Calculated properties

We ran r2SCAN on an O atom (bonded to 1 Ga and 2 Zn; 3.83 Å from the defect) at an O vacancy with one H 3.4 Å away (charge +1; as H on metal; the missing O was bonded to 2 Ga and 1 Zn; the metals nearest to the vacant site are Ga at 1.7 Å, Ga at 2.0 Å, Zn at 2.1 Å, Ga at 3.3 Å and Zn at 3.4 Å) in amorphous ternary oxide containing gallium and zinc in a mole ratio of 2 to 1 (remark: not checked against measurements; a learned potential made the glass; without the cell's charged background, about 0.2 eV higher per unit of positive charge; with the core hole its sign may differ) and found that its O 1s binding energy shift in the initial-state approximation, relative to the O mean in the pristine film is -0.10 eV and its initial-state chemical shift of the O 1s XPS binding energy from the same atom's defect-free value is 0.42 eV. We ran r2SCAN on an O atom (bonded to 3 Ga; 2.45 Å from the defect) at an O vacancy with two H 4.2 and 7.2 Å away (charge +2; as one H on metal and a hydroxyl; the missing O was bonded to 3 Ga; the metals nearest to the vacant site are Ga at 1.9 Å, Ga at 2.2 Å, Ga at 2.3 Å, Ga at 3.0 Å and Ga at 3.0 Å) in amorphous ternary oxide containing indium and gallium in a mole ratio of 1 to 5 (remark: not checked against measurements; a learned potential made the glass; without the cell's charged background, about 0.2 eV higher per unit of positive charge; with the core hole its sign may differ) and found that its O 1s binding energy shift in the initial-state approximation, relative to the O mean in the pristine film is -0.28 eV and its initial-state chemical shift of the O 1s XPS binding energy from the same atom's defect-free value is 0.25 eV. When an O atom (bonded to 1 In and 3 Zn; 3.92 Å from the defect) at an O vacancy (charge +2; the missing O was bonded to 2 In and 2 Zn; nearest metals Zn at 2.2 Å, Zn at 2.7 Å, In at 2.8 Å, In at 3.0 Å and Zn at 3.1 Å) in amorphous ternary oxide containing indium and zinc in a mole ratio of 1 to 2 is calculated with r2SCAN (remark: not checked against measurements; a learned potential made the glass; without the cell's charged background, about 0.2 eV higher per unit of positive charge; with the core hole its sign may differ), the O 1s binding energy shift in the initial-state approximation, relative to the O mean in the pristine film is -0.12 eV and the initial-state chemical shift of the O 1s XPS binding energy from the same atom's defect-free value is -0.13 eV. When an O atom (bonded to 2 Ga and 2 Zn; to 1 Ga and 2 Zn without the defect; 1.67 Å from the defect) at an O vacancy holding one H (charge +1; as H on metal; the missing O was bonded to 2 Ga and 1 Zn; nearest metals Ga at 1.6 Å, Ga at 2.0 Å, Zn at 2.5 Å, Zn at 3.1 Å and Zn at 3.3 Å) in amorphous Ga-Zn oxide (Ga:Zn = 1:1) is calculated with r2SCAN (remark: not checked against measurements; a learned potential made the glass; without the cell's charged background, about 0.2 eV higher per unit of positive charge; with the core hole its sign may differ), the O 1s binding energy shift in the initial-state approximation, relative to the O mean in the pristine film is 0.88 eV and the initial-state chemical shift of the O 1s XPS binding energy from the same atom's defect-free value is 1.20 eV.